r²SCAN+rVV10 run on C15 NaPt2 in Fd-3m finished: volumetric mass density = 13.14 g/cm3, ΔE vs. competing phases = -178 meV/atom, cohesive energy per atom = 4.84 eV atom⁻¹, DOS at EF = 0.34 per eV per atom
DFT-r2SCAN run on Nb2VSiN in Cmcm finished: volumetric mass density = 6.97 g/cm3, ΔE vs. competing phases = 87 meV/atom, cohesive energy per atom = 6.28 eV atom⁻¹, DOS at EF = 0.58 per eV per atom
DFT-r2SCAN run on lithium zinc silicate (Li2ZnSiO4) in Pmn21 finished: volumetric mass density = 3.54 g/cm3, ΔE vs. competing phases = -36 meV/atom, cohesive energy per atom = 5.08 eV atom⁻¹
DFT-r2SCAN run on Sm5AgS8 in I-4 finished: volumetric mass density = 6.07 g/cm3, ΔE vs. competing phases = 20 meV/atom
r²SCAN+rVV10 run on ilmenite-type NaMgCl3 finished: volumetric mass density = 2.29 g/cm3, ΔE vs. competing phases = 5 meV/atom, cohesive energy per atom = 3.57 eV atom⁻¹
DFT-r2SCAN run on Zn3H4Te3 in R-3c finished: volumetric mass density = 4.46 g/cm3, cohesive energy per atom = 2.29 eV atom⁻¹
r²SCAN+rVV10 run on LiMgCl3 in P21/m finished: volumetric mass density = 2.28 g/cm3, cohesive energy per atom = 3.64 eV atom⁻¹
r²SCAN+rVV10 run on Y2Ni2Pb in Cmmm finished: volumetric mass density = 8.14 g/cm3, ΔE vs. competing phases = 25 meV/atom, cohesive energy per atom = 4.84 eV atom⁻¹, DOS at EF = 0.60 per eV per atom